First-principles data

copper gold aluminum telluride (CuAuAl$_{2}$Te$_{4}$) (I$\bar{4}$) | r2SCAN+rVV10 | shear modulus 23.3 GPa | modulus of elasticity in tension 61.7 GPa | negative ratio of transverse to axial strain 0.33 | density 6.06 g/cm³ | bulk modulus under hydrostatic loading 58.8 GPa | universal anisotropy index A^U 0.72
Ni3Ge2 (R-3m) | DFT (r2SCAN) | shear modulus 74.2 GPa | modulus of elasticity in tension 193 GPa | negative ratio of transverse to axial strain 0.30 | density 8.24 g/cm³ | bulk modulus under hydrostatic loading 162 GPa | universal anisotropy index A^U 0.11